First-principles data

Task: estimate the DFT-r2SCAN result for La3BeTiS7 [P63].
Answer: formation energy -2.08 eV/atom

Task: estimate the DFT-r2SCAN result for Sc2Fe [P-1].
Answer: formation energy 0.03 eV/atom

Q: What does DFT-r2SCAN give for Ti3Po2O10 [C2/c]?
A: The formation energy is -2.42 eV/atom.

Task: estimate the PBE0 result for ordered Hf0.5Zr0.5O2 [Cmmm].
Answer: formation energy -3.59 eV/atom

Task: estimate the DFT-r2SCAN result for W5Ir2B14 [Cmcm].
Answer: formation energy -0.35 eV/atom

Task: estimate the DFT-r2SCAN result for HfCdZn4 [F-43m] (no spin).
Answer: formation energy -0.01 eV/atom

Task: estimate the r²SCAN+rVV10 result for CaSn2O4 [Imma].
Answer: formation energy -2.13 eV/atom

Task: estimate the DFT-r2SCAN result for CaZn2Ge2 [C2/m].
Answer: formation energy -0.38 eV/atom